First-principles data

| formula | space group | method | remark | magnetic moment [μB per atom] |
|---|---|---|---|---|
| ThNa2P2 | R-3m | DFT-r2SCAN | - | 0.0 |
| Be4TeO7 | F-43m | DFT-r2SCAN | - | 0.0 |
| RhRuCsP2 | I-4m2 | r²SCAN+rVV10 | - | 0.0 |
| MgCs3H5 | I4/mcm | DFT-r2SCAN | - | 0.0 |
| Ga2PtIrBa2 | P21 | DFT-r2SCAN | - | 0.0 |
| spinel Co2CdO4 | - | DFT-r2SCAN | - | 0.0 |
| PdBa4Te5 | Immm | r²SCAN+rVV10 | - | 0.0 |
| KLiBi2O6 | R3 | DFT-r2SCAN | - | 0.0 |
| Be5Sc | P6/mmm | DFT-r2SCAN | - | 0.0 |
| cubic perovskite CdCsBr3 | - | r²SCAN+rVV10 | - | 0.0 |
| Au5Ba4Cs | Cmcm | DFT-PBE | - | 0.0 |
| InAcSi | Imma | DFT-r2SCAN | - | 0.0 |
| 3R-WSe2 | - | optB86b-vdW | - | 0.0 |
| PtNa2O2 | Immm | DFT-r2SCAN | - | 0.0 |
| NiO2 | Pnnm | DFT-r2SCAN | - | 0.0 |
| Na2TaNbO6 | R3 | DFT-r2SCAN | - | 0.0 |
| AlZr3N | Cmcm | DFT-r2SCAN | - | 0.0 |
| GeCl4 | P21/c | vdW-DF-cx | - | 0.0 |
| NdRhGe3 | I4mm | DFT-r2SCAN | 4f moments left out | 0.0 |
| Pd2IrSc3Sm3 | P-62m | DFT-r2SCAN | 4f moments left out | 0.0 |
| Cs2PdBr4F2 | I4/mmm | r²SCAN+rVV10 | - | 0.0 |
| ZnBa2Cl6 | P21/c | r²SCAN+rVV10 | - | 0.0 |
| ordered Rb0.5K0.5SiH3 | R3m | DFT-PBE | - | 0.0 |
| CuAlI4 | I-4 | r²SCAN+rVV10 | - | 0.0 |